Simulation summary

| formula | symmetry | method | ρ [g/cc] | mean distance to the closest neighbouring atom [Å] | unit-cell edge length a [Å] | lattice parameter b [Å] | lattice parameter c [Å] | V-site bond length averaged over the 4 nearest neighbours [Å] |
|---|---|---|---|---|---|---|---|---|
| orthorhombic VSi | Cmmm | r2SCAN meta-GGA | 5.155 | 2.471 | 3.267 | 4.203 | 3.709 | 2.471 |